Computed values

Cu (copper) (Fm-3m, #225), decohesion at a (111) layer of titanium atoms substituting for copper, Γ_Ti = 4.52 nm⁻² (1 per 4 primitive 2D cells), cell charge q = 0, cleaved between atomic planes spaced by 2.06 Å | r²SCAN+rVV10 on r²SCAN geometries (remark: not checked against measurements) | rigid ΔW<sub>sep</sub> per Ti atom (doped minus pure crystal) -0.06 eV | critical stress σ<sub>c</sub> for rigid cleavage, estimated at the r²SCAN peak-stress opening 23.9 GPa | peak traction change Δσ<sub>max</sub>/σ<sub>max</sub>,0 relative to the pure crystal (estimated at the r²SCAN peak opening) -0.8 %